Calculated properties

crystal & space group & case & method & remark & result \\
\hline
gas-phase dissociation Hf(NMe2)2(NEtMe)⁻ → Hf(NMe2)(NEtMe) + NMe2⁻ & - & - & ωB97M-V//ωB97X-D3(BJ) & not checked against measurements; more diffuse functions might bind the anion more & ΔE_diss(0 K) 3.39 eV \\
monoclinic hafnium(IV) oxide & - & Mo replacing Hf (MoHf), spin-polarized, total moment 0 μB at charge state +2 and 1 μB at charge state +1 & DD-r²SCAN & such values missed their lab check & free-to-bound emission linewidth at 0 K (electron capture in charge state +2) 0.56 eV \\
SiOCH, modeled as methylated amorphous SiO₂ with 2.8 Si-CH₃ and 1.4 OH per nm² & - & reaction Ru(tmm)(CO)3 → Ru(tmm)(CO)2* + CO (Ru(tmm)(CO)3 = tricarbonyl(trimethylenemethane)ruthenium) at a full inhibitor layer of butanoic acid (bound by nPrCOOH + OH* → C4H7O2* + H2O; 0.7 per nm²), in-plane cell area 1.45 nm², pressure of the gas 10 Pa & transition-state theory on ωB97M-V//r²SCAN+rVV10 & not checked against measurements; an unconfirmed saddle; one patch of a glass that a learned potential made; the slab may have a lower form; with estimated vibrations & base-10 logarithm of the per-site net rate in s⁻¹ at 150 °C, assuming no competing reactions -13.0; base-10 logarithm of the per-site net rate in s⁻¹ at 250 °C, assuming no competing reactions -10.6; base-10 logarithm of the per-site net rate in s⁻¹ at 350 °C, assuming no competing reactions -9.0 \\
B2 IrAl & Pm-3m & r2SCAN structure & r²SCAN & - & ballistic conductance per unit area across the (001) plane 0.324 ×10¹⁵ S/m²; ballistic conductance per unit area across the (110) plane 0.308 ×10¹⁵ S/m²; ballistic conductance per unit area across the (111) plane 0.310 ×10¹⁵ S/m² \\
amidinate-to-amidine conversion on Cu(111) (iPr-amd* + H₂O₂* → HiPr-amd* + OOH*) & - & HiPr-amd: N,N'-diisopropylacetamidine, iPr-amd: N,N'-diisopropylacetamidinate & r²SCAN+rVV10//rev-vdW-DF2 & the same calculation in rev-vdW-DF2 missed its lab check & transition-state energy relative to the separately adsorbed reactants 0.05 eV \\
gas-phase oxidative addition Ru(CH3)Cp(CO) + SiH2Cl2 → Ru(SiH2Cl)(CH3)CpCl(CO) & - & - & PBE0-D3(BJ)//ωB97X-D3(BJ) & the same calculation in ωB97M-V missed its lab check on activation energies; part of the path wasn't followed, so the barrier may be higher & activation enthalpy ΔH‡ at 298 K for the singlet pathway from isolated reactants -54.4 kJ mol⁻¹ \\
HfO₂ (polar orthorhombic Pca2₁) doped with Ca on 6.25% of the cation sublattice and charge-balanced by vacancies on 3.12% of O sites & - & one Hf₃₀Ca₂O₆₂ quasi-random supercell as a single-domain (111) film, equibiaxial strain of 0%, Voigt axes set with 1 on the long axis and 3 on the polarization vector counted from the fluorite structure & r²SCAN+rVV10 & not checked against measurements & piezoelectric coefficient e33 -1.15 C/m²; piezoelectric coefficient e31 -1.11 C/m²; piezoelectric coefficient e32 -1.40 C/m²; piezoelectric coefficient e15 -0.17 C/m²; piezoelectric coefficient e24 0.53 C/m² \\
c-boron monoarsenide & - & Mo replacing B (MoB), defect charge +1, spin magnetic moment 2 μ_B & GGA-PBEsol & from a small supercell, whose images affect the defect strongly & diagonal element of the isotropic on-site force-constant matrix of Mo 19.8 eV/Å² \\
hydroxylated monoclinic ZrO₂ (-111) surface with a bridging OH density of 4.5 nm⁻² & - & reaction MoCl5 → MoCl4* + Cl* at a full inhibitor layer of (dimethylamino)trimethylsilane (bound by SiMe3(NMe2) + H* → SiC3H9* + C2H7N; 3.0 per nm²), 1.33 nm² supercell & optB88-vdW//r²SCAN+rVV10 & not checked against measurements; from a constrained structure, not a true saddle; the top may be a constrained point on the way into the layer & TS energy relative to separated reactants 0.72 eV; E_TS(inhibited) − E_TS(uninhibited), each at its best site 3.45 eV \\
molybdenum & Im-3m & bound vacancy–argon pair & r²SCAN & not checked against measurements & base-10 logarithm of the number of vacancies per host atom needed to bind half of the argon atoms at 100 °C -101.6; base-10 logarithm of the number of vacancies per host atom needed to bind half of the argon atoms at 400 °C -56.5; base-10 logarithm of the number of vacancies per host atom needed to bind half of the argon atoms at 800 °C -35.7 \\
gold dialuminide & Fm-3m & one Cl atom captured by the Al monovacancy, Cl adjacent to 4 Au and 6 Al & PBEsol on rescaled r²SCAN geometries & not checked against measurements & binding energy of interstitial chlorine to the vacancy excluding ZPE (positive for attraction) 2.37 eV; energy released when the vacancy captures an interstitial Cl atom (positive if exothermic, with r²SCAN zero-point correction) 2.37 eV \\
first transition state in the aqueous oxidation of the Si-As bond of SiH2(OH)-AsH2 (a cluster model of arsenic-doped silicon) by H2O2 & - & 3 further explicit waters, etchant at 1 mol/L, multistep oxidation; at this point: Si-O forms and H transfer & B3LYP-D4/C-PCM & - & Si(central)–As(leaving) bond length 2.491 angstrom; magnitude of the imaginary frequency ν‡ 415 cm⁻¹; Si-O distance (forming bond) 1.947 angstrom; angle between the incoming and leaving groups at the reaction center 173 deg \\